compound; space group; case; theory; remark; result
one nickel atom on an unsupported 1T-phase HfSe2 monolayer with one selenium vacancy on the upper side; -; -; RPBE on r²SCAN+rVV10 geometries; not checked against measurements; "activation energy for passing through the sheet from above, starting from the landing site 1.33 eV; out-of-plane diffusion barrier across the sheet from the bottom side, from the landing site 1.28 eV"
RuSi; Pm-3m, #221; freestanding 1.24 nm (110) film, 6 atomic layers, 300 K, current along [1-10]; DFT (r2SCAN); not checked against measurements; "ballistic conductance per unit width for a Fermi level shift of -0.2 eV 8.89 G₀/nm; ballistic conductance per unit width for a Fermi level shift of -0.1 eV 8.53 G₀/nm; ballistic conductance per unit width for a Fermi level shift of +0.1 eV 7.19 G₀/nm; ballistic conductance per unit width for a Fermi level shift of +0.2 eV 6.79 G₀/nm"
hydroxylated m-ZrO2(-111), bridging OH coverage 4.5 nm⁻²; -; "bis(ethylcyclopentadienyl)ruthenium adsorbed on a full inhibitor layer of butanal (bound by butanal + H* → C4H9O*; 3.0 per nm²), 1.33 nm² cell"; transition-state theory on HSE06-D3(BJ)//r²SCAN+rVV10; "not checked against measurements; with estimated vibrations"; "activation energy of non-dissociative desorption at 250 °C (Arrhenius) 0.64 eV; log10 of the first-order rate constant for molecular desorption in s⁻¹ at 150 °C 10.6; log10 of the first-order rate constant for molecular desorption in s⁻¹ at 250 °C 12.1; log10 of the first-order rate constant for molecular desorption in s⁻¹ at 350 °C 13.0"
OsAl; Pm-3m; N trapped at a vacancy of Os, N next to 2 Al and 3 Os, including the vacancy's formation, N taken from N2 gas, removed Os referred to the pure element; DFT (r2SCAN); not checked against measurements; "energy of solution ΔE_sol (ZPE not included) 1.90 eV; dissolution energy including zero-point vibrational energy 1.93 eV"
InAs; F-43m; cleavage on the (110) plane, cut between atomic planes 2.16 Å apart, with In and As outermost on both sides; DFT (r2SCAN); -; "energy per unit area to pull the two half-crystals rigidly apart by 0.15 Å 0.048 J/m2; energy per unit area to pull the two half-crystals rigidly apart by 0.3 Å 0.168 J/m2; energy per unit area to pull the two half-crystals rigidly apart by 0.45 Å 0.330 J/m2; energy per unit area to pull the two half-crystals rigidly apart by 0.6 Å 0.510 J/m2; energy per unit area to pull the two half-crystals rigidly apart by 0.65 Å 0.571 J/m2; energy per unit area to pull the two half-crystals rigidly apart by 0.8 Å 0.755 J/m2"
gaseous BCl(NMe2)2; -; name: chlorobis(dimethylamino)borane; ωB97M-V//ωB97X-D3(BJ); -; energy of the relaxed cation relative to the cation at the neutral geometry -0.18 eV
amorphous In-Zn oxide (In:Zn = 1:5); -; "O atom (bonded to 1 In and 3 Zn; 2.98 Å from the defect) at an O vacancy holding two H (charge 0; as two H on metals; the missing O was bonded to 3 In; nearest metals In at 2.0 Å, In at 2.3 Å, In at 2.8 Å, Zn at 3.5 Å and Zn at 3.6 Å)"; HSE06 on r²SCAN geometries; "such values missed their lab check; a learned potential made the glass; the sign means little, as η is near 1"; NQCC C_Q for ¹⁷O 1.79 MHz
dissociative electron ionisation of isolated SnH2(OH2) (products: SnH2, H2O⁺, 2 e⁻); -; -; ωB97M-V//ωB97X-D3(BJ); not checked against measurements; thermodynamic threshold energy at 0 K 12.96 eV
isolated Ca⁰–Tc⁰ atom pair; -; lowest electronic state found, positive if the Tc end is positive; scalar-relativistic r²SCAN; -; "dipole moment with the atoms 0.25 Å apart 1.53 D; dipole moment with the atoms 0.3 Å apart 0.76 D; dipole moment with the atoms 0.35 Å apart -1.91 D; dipole moment with the atoms 0.4 Å apart -1.23 D; dipole moment with the atoms 0.45 Å apart -1.98 D; dipole moment with the atoms 0.5 Å apart -2.23 D"
surface reaction Al(N(CH3)2)3(ads) + TaCl5(ads) → Al(N(CH3)2)3Cl(ads) + TaCl4(ads) on Al-terminated Al3Ta(110); -; -; rev-vdW-DF2; "this method puts whole depositions too far uphill; the program warned about an electronic state"; reaction energy at infinite separation of the adsorbed species -0.68 eV
CNC(CH3)NC(ads) → CH3CNC(ads) + CN(ads) on Rh(111); -; -; rev-vdW-DF2; this method missed its lab check; forward activation barrier from the adsorbed reactant 1.92 eV
Mo(NH)I3_ads + H_ads → Mo(NH)I2_ads + HI_ads on Mo2N(001) (β phase, Mo/N-terminated); -; -; harmonic transition-state theory on rev-vdW-DF2; "this method missed its lab check on barriers; the program warned about an electronic state; close to its periodic image, so may depend on the cell's size; only an estimate, as no saddle converged"; "log10 k_fwd (s⁻¹ per site, unit coverages) at 200 °C -13.4; log10 k_fwd (s⁻¹ per site, unit coverages) at 300 °C -8.8; log10 k_fwd (s⁻¹ per site, unit coverages) at 400 °C -5.5; base-10 logarithm of the per-site reverse rate constant in s⁻¹ at 300 °C and unit coverages 6.0"
InGaZnO4 in the amorphous state; -; "In atom (bonded to 6 O; 3.56 Å from the defect) at interstitial H (charge -1; as H on metal; nearest metals Zn at 1.7 Å, In at 1.9 Å, Zn at 2.4 Å, In at 3.1 Å and Ga at 3.5 Å)"; DFT (r2SCAN); "not checked against measurements; a learned potential made the glass; usually not the lowest form at this charge; without the cell's charged background, about 0.2 eV higher per unit of positive charge; with the core hole its sign may differ"; "initial-state chemical shift of the In 1s binding energy from its mean in the defect-free film -0.19 eV; In 1s binding energy shift in the initial-state approximation, relative to the same atom without the defect -0.14 eV"
monoclinic HfO2; P21/c; Ti on Hf's site next to a vacancy of O, charge -1, spin 1/2, on the O site with 3 Hf at a mean 2.08 Å, about C1 symmetry, nucleus: O with 3 Hf at 2.10 to 2.18 Å and 1 Ti at 2.41 Å, 2.41 Å from the atom with the most spin; hybrid DFT (HSE06); -; "isotropic hyperfine parameter a for ¹⁷O -5.48 MHz; ¹⁷O dipolar hyperfine coupling T (A∥ = a_iso + 2T) -0.67 MHz; ¹⁷O nuclear quadrupole coupling e²Qq/h -0.68 MHz; electric field gradient asymmetry parameter 0.60; N↑ − N↓ in the atom's Voronoi cell 0.009 electrons; local s-channel spin population (PAW-sphere projection) 0.001 electrons"
adsorption structure of PH3 on bare, non-hydroxylated β-Si3N4(0001); -; coverage 0.67 per nm², intact; rev-vdW-DF2//r²SCAN+rVV10; "not checked against measurements; the surface is metastable, as it has a lower form; at best metastable, as a reacted form is lower in r2SCAN+rVV10"; binding energy to the surface (negative if bound) -1.71 eV
MoP; P-6m2; free-standing 0.48 nm thick (0001) film, 3 atomic layers, both faces Mo-terminated; DFT (r2SCAN); -; "relaxed interlayer distance between layers 1 and 2 from the top 1.458 Å; relaxed interlayer distance between layers 2 and 3 from the top 1.458 Å"
amorphous Al2O3 with 7.2 OH per nm²; -; "reaction O-H* + MoOCl4 → O-MoOCl3* + HCl at a full inhibitor layer of butylphosphonic acid (bound by BuPO3H2 + OH* → PC4H10O3* + H2O; 5.4 per nm²), less one molecule per cell,, 1.11 nm² cell"; optB88-vdW//r²SCAN+rVV10; "not checked against measurements; one patch of a glass that a learned potential made; the reference layer relaxed to a lower form; the slab has a lower form"; ΔEr for non-interacting reactants going to non-interacting products 0.13 eV
Pt(CH2)/Pt(111); -; -; rev-vdW-DF2; this method missed its lab check; formation energy (reference species: Pt(s), CH4(g), H2(g)) 1.62 eV
the aqueous cleavage of the Si-N bond of Si(NHSiH3)2F-NHSiH3 (a cluster model of silicon nitride) by F⁻; -; 3 further explicit waters, etchant at 1 mol/L, associative path; ωB97M-V/C-PCM//B3LYP-D4; "this method missed its lab check; the change with temperature is unreliable; ωB97M-V's Si-N barriers are far below those from measured etch rates"; log10 of the reaction rate per bond in 1/s from the Eyring equation at 80 °C with 1 M etchant -0.3
gas-phase reaction SnMe3(NHEt) → SnHMe3 + HN=CHMe; -; -; r²SCAN-D4//PBE0-D3(BJ); not checked against measurements; enthalpy of activation, ΔH‡, at T = 298 K for one step 219.3 kJ mol⁻¹
isolated Te⁰–I⁰ atom pair; -; lowest electronic state found, classical scattering by the repulsive part of the potential, by centre-of-mass energy; scalar-relativistic ωB97M-V; not checked against measurements; "cross section for momentum transfer at an energy of 100 eV 6.14 Å²; cross section for momentum transfer at an energy of 300 eV 3.87 Å²; cross section for momentum transfer at an energy of 1000 eV 2.17 Å²; cross section for momentum transfer at an energy of 3000 eV 1.15 Å²"
(CH3)3CNH2 adspecies on the Si termination of Mo5Si3(110); -; -; r²SCAN+rVV10//rev-vdW-DF2; the same calculation in rev-vdW-DF2 missed its lab check on binding energies; "ΔG of adsorption at 200 °C and a pressure of 10 Pa, harmonic adsorbate model 0.22 eV; ΔG of adsorption at 300 °C and a pressure of 10 Pa, harmonic adsorbate model 0.49 eV; ΔG of adsorption at 400 °C and a pressure of 10 Pa, harmonic adsorbate model 0.75 eV"
GaN(0001):H; -; reaction InCH3(g) + H* → InH(CH3)* (insertion in a surface bond) at a surface Ga atom, H on three top atoms in four, 1.05 nm² cell; ωB97M-V//r²SCAN+rVV10; not checked against measurements; binding energy before reaction (negative if bound) -2.21 eV
hydrogen transfer from adsorbed NH3 to the Si-terminated HfSi(210) surface (b < c < a setting) to form adsorbed NH2; -; -; RPBE//rev-vdW-DF2; -; "forward activation barrier from the adsorbed reactant 1.27 eV; apparent activation barrier, referenced to the gas-phase reactant 0.38 eV"